Q: What does r2SCAN give for the (110) surface of ScPt2In (Fm-3m) (ending in ScPt2In over ScPt2In)?
A: The work function is 4.16 eV.

Task: estimate the r2SCAN result for a Ni4HfP2(100) slab (P42/mnm, tetragonal) (Ni-terminated, with Ni and P beneath).
Answer: work function 4.72 eV

Q: What does r2SCAN give for a Pd6MnMg(101) slab (I4mm, tetragonal) (Pd-terminated, with Pd, Pd and Mg beneath)?
A: The work function is 4.69 eV.

Task: estimate the r2SCAN result for a Bi2Ba3O7(103) slab (I4/mmm, tetragonal) (O-terminated, with BiO beneath).
Answer: work function 5.11 eV

Q: What does r2SCAN give for a Zr2Mg(01-12) slab (R-3m, rhombohedral) (Mg-terminated, with Zr beneath)?
A: The work function is 3.97 eV.

Q: What does r2SCAN give for a cubic Laves phase Cr2Ti(111) slab (Ti-terminated, with Cr beneath)?
A: The work function is 3.54 eV.

Q: What does r2SCAN give for a Cr3Si-type Nb3Si(100) slab (Nb-terminated, with Nb2Si beneath)?
A: The work function is 3.59 eV.

Q: What does r2SCAN give for a SnMgHo(001) slab (I4/mmm, tetragonal) (Ho-terminated, with Sn beneath)?
A: The work function is 3.25 eV.

Q: What does r2SCAN give for a Heusler SnMnNi2(100) slab (terminated by half a plane of Ni, with MnSn beneath)?
A: The work function is 4.24 eV.

Task: estimate the r2SCAN result for the (110) surface of PdAl2 (Fm-3m) (ending in half a plane of PdAl2 over PdAl2).
Answer: work function 4.37 eV

Q: What does r2SCAN+rVV10 give for the (010) surface of HgSnSe (Cmme) (ending in Hg over SnSe)?
A: The work function is 4.16 eV.

Q: What does r2SCAN give for a Sc5SbSe5(20-1) slab (C2/m, monoclinic) (Sc3SbSe2-terminated, with Sc2Se3 beneath)?
A: The work function is 3.59 eV.

Q: What does r2SCAN give for a SnAuNd(10-10) slab (P63mc, hexagonal) (terminated by half a plane of Nd, with AuSn beneath)?
A: The work function is 2.32 eV.

Q: What does r2SCAN give for a NiCoSi4(01-12) slab (R-3m, rhombohedral) (terminated by 2 Si, with CoNi beneath)?
A: The work function is 4.99 eV.

Q: What does r2SCAN give for the (11-20) surface of TbMo6S8 (R-3) (ending in half a plane of S over half a plane of S and Mo)?
A: The work function is 5.22 eV.

Task: estimate the r2SCAN result for the (001) surface of Sc3MgRh2 (P4/mmm) (ending in Mg over Sc).
Answer: work function 3.01 eV

Task: estimate the r2SCAN result for the (100) surface of NpOs2 (Fd-3m) (ending in 2 Os over Np).
Answer: work function 4.45 eV

Q: What does r2SCAN give for an In4IrNiBa2(100) slab (Amm2, orthorhombic) (In-terminated, with BaIr beneath)?
A: The work function is 3.56 eV.

Task: estimate the r2SCAN result for an OsPuB4(010) slab (Cmmm, orthorhombic) (Pu-terminated, with 2 B beneath).
Answer: work function 2.83 eV

Task: estimate the r2SCAN result for the (0001) surface of MgRhTeO6 (P-31c) (ending in half a plane of Mg over 3 O).
Answer: work function 7.63 eV

Task: estimate the r2SCAN+rVV10 result for the (011) surface of La3InTe2 (Immm) (ending in La over In).
Answer: work function 2.75 eV

Task: estimate the r2SCAN result for the (311) surface of ZrAuIn (F-43m) (ending in half a plane of Au over Zr).
Answer: work function 3.40 eV

Task: estimate the r2SCAN result for the (101) facet of modderite (CoAs) (As-terminated, with Co2As beneath).
Answer: work function 5.13 eV

Q: What does r2SCAN give for the (110) surface of TaB (Cmcm) (ending in B over B)?
A: The work function is 5.40 eV.
Measurements on TaB (Cmcm) find a work function of 2.9 eV.